{"compound": "orthorhombic RuB2(001) on a tetragonal K2MgH4(001) substrate, lattice match 2", "method": "r2SCAN+rVV10 with HSE06 band edges", "remark": "this method failed a lab check: a barrier's change between two metals on one substrate", "φBn [eV]": 1.07, "φBp [eV]": 3.53}
{"compound": "cubic TiN(100) on a trigonal Se(10-10) substrate", "method": "r2SCAN+rVV10 with HSE06 band edges", "remark": "this method failed a lab check: a barrier's change between two metals on one substrate", "φBn [eV]": 0.670, "φBp [eV]": 0.905}
{"compound": "ZrGe2/Ge(110)", "method": "r2SCAN with HSE06 band edges", "φBn [eV]": 0.590, "φBp [eV]": 0.0625}
{"compound": "rhombohedral LaCuO3(01-12) on a monoclinic Y2MoO6(100) substrate", "method": "r2SCAN+rVV10 with HSE06 band edges", "remark": "this method failed a lab check: a barrier's change between two metals on one substrate", "φBn [eV]": 0.817, "φBp [eV]": 2.51}
{"compound": "single-layer α-In2Se3 (octahedral In down) on a ZrSiTe electrode", "method": "r2SCAN+rVV10 with HSE06 band edges", "remark": "this method failed a lab check: a barrier's change between two contacts, against spectra", "φBn [eV]": -0.0852, "φBp [eV]": 1.62}
{"compound": "marcasite-type CuSe2(101) on a cubic RbCl(110) substrate", "method": "r2SCAN+rVV10 with HSE06 band edges", "remark": "this method failed a lab check: a barrier's change between two metals on one substrate", "φBn [eV]": 4.14, "φBp [eV]": 2.15}
{"compound": "tetragonal FeNi(100) on a tetragonal CdSnAs2(110) substrate", "method": "r2SCAN+rVV10 with HSE06 band edges", "remark": "this method failed a lab check: a barrier's change between two metals on one substrate", "φBn [eV]": -0.336, "φBp [eV]": 0.528}
{"compound": "fcc Pt(100) on a monoclinic MgGeO3(110) substrate", "method": "r2SCAN+rVV10 with HSE06 band edges", "remark": "this method failed a lab check: a barrier's change between two metals on one substrate", "φBn [eV]": 1.28, "φBp [eV]": 3.30}
{"compound": "Fm-3m LaS(100) on P-6m2 InSe(0001)", "method": "r2SCAN+rVV10 with HSE06 band edges", "remark": "this method failed a lab check: a barrier's change between two metals on one substrate", "φBn [eV]": 0.00565, "φBp [eV]": 1.10}
{"compound": "Au(111) on Y2SiO5(−111) (X2 oxyorthosilicate structure)", "method": "r2SCAN+rVV10 with HSE06 band edges", "φBn [eV]": 3.96}
{"compound": "NaCl-type LaBi(100) on a rhombohedral Ga3PO7(11-20) substrate", "method": "r2SCAN+rVV10 with HSE06 band edges", "remark": "this method failed a lab check: a barrier's change between two metals on one substrate", "φBn [eV]": 1.20, "φBp [eV]": 4.27}
{"compound": "C49 ZrSi2(010) on a columbite CaNb2O6(010) substrate", "method": "r2SCAN+rVV10 with HSE06 band edges", "remark": "this method failed a lab check: a barrier's change between two metals on one substrate", "φBn [eV]": 0.512, "φBp [eV]": 4.77}